Crystal & Symmetry & Functional & Isotropic Migdal–Eliashberg critical temperature [K] \\
\hline
Th2PbSb & R-3m & isotropic Eliashberg theory in PBEsol & 0.0 \\
BaSr & Pm-3m & isotropic Eliashberg theory in PBEsol & 0.0 \\
Sc2N & R-3m & isotropic Eliashberg theory in PBEsol & 0.0 \\
LiPd2H2 & P-3m1 & isotropic Eliashberg theory in PBEsol & 0.0 \\